Q: What does r²SCAN+rVV10 give for SmSnBi intermetallic (Cmcm, orthorhombic) (remark: 4f moments left out)?
A: The total magnetic moment per atom is 0.00 Bohr magnetons per atom.

Q: What does HSE06+D3 give for Ruddlesden-Popper Ba2SnO4 (I4/mmm, tetragonal)?
A: The total magnetic moment per atom is 0.00 Bohr magnetons per atom.

Q: What does DFT (r2SCAN) give for the chromium titanium niobium selenide CrTiNbSe4 (Cm, monoclinic)?
A: The total magnetic moment per atom is 0.00 Bohr magnetons per atom.

Q: What does r²SCANh give for orthorhombic Ba2In2O5?
A: The total magnetic moment per atom is 0.00 Bohr magnetons per atom.

Q: What does r²SCANh give for KCaSiO3(OH) (P21)?
A: The total magnetic moment per atom is 0.00 Bohr magnetons per atom.

Task: estimate the DFT (r2SCAN) result for face-centered cubic Y.
Answer: total magnetic moment per atom 0.00 Bohr magnetons per atom

Q: What does DFT (r2SCAN) give for LaMnSbO6 (P312, trigonal) (remark: the magnetic order is undecided)?
A: The total magnetic moment per atom is 0.33 Bohr magnetons per atom.

Q: What does hybrid DFT (HSE06) give for the lithium lanthanum gallium oxide LiLa4GaO8 (Cmmm, orthorhombic)?
A: The total magnetic moment per atom is 0.00 Bohr magnetons per atom.

Q: What does rev-vdW-DF2 give for Y2TeSe2 (Pnma)?
A: The total magnetic moment per atom is 0.00 Bohr magnetons per atom.

Task: estimate the r²SCAN+rVV10 result for defect chalcopyrite CdGa2Te4 (I-4).
Answer: total magnetic moment per atom 0.00 Bohr magnetons per atom

Task: estimate the DFT (r2SCAN) result for Li3Nb3TeO12 (R3, rhombohedral).
Answer: total magnetic moment per atom 0.00 Bohr magnetons per atom

Task: estimate the DFT (r2SCAN) result for CoAl2Si2 (C2/m).
Answer: total magnetic moment per atom 0.00 Bohr magnetons per atom